Computed values

Crystal	Space group	Case	Theory	Defect formation enthalpy ΔH$_{f}$ [eV]
AlLa$_{2}$O$_{6}$Sc	R$\bar{3}$, rhombohedral	neutral Sc antisite on the La site, 30-atom cell, chemical potentials of the pure elements	SevenNet-0 (machine-learned potential)	0.94
Al$_{6}$TaTi	Cmmm, orthorhombic	neutral Ti antisite on the Al site (site 3 of 3), biaxially strained by +1.5% in the (001) plane (tetragonal {110}), cell of 32 atoms, relative to the elemental phases	LDA	0.41
AlN$_{2}$Sc	P4/mmm, tetragonal	neutral vacant Al site, 32-atom cell, chemical potentials of the pure elements	PET-OMat-S (machine-learned potential)	5.84
tantalum mononitride	P6$_{3}$/mmc, hexagonal	neutral vacant N site, 36-atom host supercell, N-rich regime	SevenNet-0 (machine-learned potential)	0.90